{"formula": "wurtzite aluminium nitride", "sg": "P63mc", "case": "pair made of a nitrogen monovacancy and a zirconium-on-aluminum substitution, charge 0, spin 1, about Cs symmetry, nucleus: Al with 3 N at 1.89 to 1.92 Å, 2.84 Å from the atom with the most spin", "xc": "DD-PBE0 on HSE06 geometries", "²⁷Al quadrupolar coupling constant [MHz]": 7.00, "site spin magnetisation (Voronoi-cell integration) [electrons]": 0.201}